{"compound": "a-SiO2 (4.1 OH/nm²)", "system": "band of the O-H stretch of hydrogen-bonded OH bonded to Si (the higher in wavenumber of 2 such; 2 modes per cell) at the reacting site before the step O-H* + (O)2Hf(C5H5)(NMe2)* → (O)3Hf(C5H5)* + HNMe2 (earlier: HfCp(NMe2)3 binds at O-H and loses NMe2 as HNMe2, then the grafted group loses NMe2 as HNMe2 to another O-H), 1.5 nm² cell", "method": "rev-vdW-DF2", "remark": "not checked against measurements; one small patch, and a learned potential made the glass", "out-of-plane IR intensity per cell [km/mol]": 25}
{"compound": "otherwise hydrogen-covered silicon (110) face", "system": "band of the umbrella of GeH3 bonded to Si (mixed with the umbrella of GeH3 bonded to Ge; one mode per cell) at the reacting site after the step Ge2H6(g) → GeH3* + GeH3* (at two bonded surface atoms (bare Si and bare Ge)), 1.3 nm² cell", "method": "rev-vdW-DF2", "remark": "not checked against measurements; the product may have lower forms", "out-of-plane IR intensity per cell [km/mol]": 110}
{"compound": "β-Si3N4(0001) surface terminated with 6.0 NH2 and 6.0 NH per nm²", "system": "band of the antisymmetric deformation of CH3 bonded to N (mixed with the antisymmetric deformation of CH3 bonded to C; 2 modes per cell) at the reacting site after the step N-Hf(NH2)(NEtMe)2* + NH3 → N-Hf(NH2)2(NEtMe)* + HNEtMe (earlier: Hf(NEtMe)4 binds at N-H and loses NEtMe as HNEtMe, then NH3 replaces the grafted group's NEtMe with NH2, releasing HNEtMe), 1.5 nm² cell", "method": "PBEsol", "remark": "not checked against measurements; the product may have lower forms; rough, from few k-points", "in-plane IR intensity per cell (x + y) [km/mol]": 3.1}
{"compound": "hydroxylated monoclinic HfO2(-111), with 2.3 terminal OH and 2.3 bridging OH per nm²", "system": "band of the Hf-O stretch of OH bonded to Al and Hf (one mode per cell) at the reacting site after the step O-H* + AlMe3 → O-AlMe2* + CH4, 1.3 nm² cell", "method": "rev-vdW-DF2", "remark": "not checked against measurements; the product may have lower forms; less sure, as it couples to atoms that were held", "out-of-plane IR intensity per cell [km/mol]": 12}